Computed values

Compound & Space group & Functional & Calculated band gap [eV] \\
\hline
Ni9Co2Mn & P4/mmm & TM & 0.00 \\